According to PET-MAD-S 1.6 (machine-learned potential), Br₇SrTa [P2₁/m, no. 11] has a polycrystalline shear modulus in the Voigt-Reuss-Hill approximation of 3.81 GPa, a VRH Young's modulus of 9.40 GPa, a VRH Poisson's ratio of 0.234, a longitudinal sound velocity v_l (polycrystalline) of 1.715 km s⁻¹, a speed of sound (shear waves, polycrystal) of 1.011 km s⁻¹ and a θ_D from elastic constants of 96.76 K.
At the r²SCAN level, CuPt-ordered AsIn₂P [R3m, no. 160] shows a polycrystalline shear modulus in the Voigt-Reuss-Hill approximation of 31.69 GPa, a VRH Young's modulus of 81.44 GPa, an energy relative to the P3m1 phase of -6.21 meV/atom, a VRH Poisson's ratio of 0.285 and an empirical Vickers hardness estimate of 4.785 GPa.